bare Rh(111), surface Rh atom (bonded to H and 9 Rh, and to Si of the adsorbate; 0.1 Å above the adsorbate-free surface's top heavy atom; one of 3 alike) beside reacted SiH3(NiPr2) (split into C6H14NSi (on Rh) and 3 × H (on Rh)), coverage 1.01 per nm²
functional: r2SCAN on r2SCAN+rVV10 geometries
remark: other products may be lower
ground-state QTAIM charge of Rh: -0.32 e
Q_Bader of Rh (final state, incl. core-hole charge): -0.36 e